Simulation summary

Compound; Symmetry; Method; ΔEf [eV per atom]
cubic PdRuSi₂; Fm3̄m; MACE-MPA-0 (machine-learned potential); -0.32